Formula & Method & Remark & Single-path hopping rate in the second most favourable direction at 25 °C [s⁻¹] & Single-path hopping rate in the second most favourable direction at 100 °C [s⁻¹] & Single-path hopping rate in the second most favourable direction at 250 °C [s⁻¹] & Single-path hopping rate in the second most favourable direction at 400 °C [s⁻¹] \\
\hline
P/Mo(211) (single adatom) & transition-state theory on RPBE with r2SCAN+rVV10's prefactor & the same calculation in r2SCAN+rVV10 missed its lab check on barriers & 2.7e-07 & 0.0019 & 45 & 12000 \\
a single As adatom on bare GaAs(110) & transition-state theory on r2SCAN+rVV10 & this method missed its lab check on barriers; the search for paths was incomplete; a lower route may have been missed & 1.4e-07 & 0.0011 & 34 & 10000 \\
Sn/W(100) (single adatom) & transition-state theory on RPBE with r2SCAN+rVV10's prefactor & the same calculation in r2SCAN+rVV10 missed its lab check on barriers & 6.8e-10 & 1.6e-05 & 1.6 & 920 \\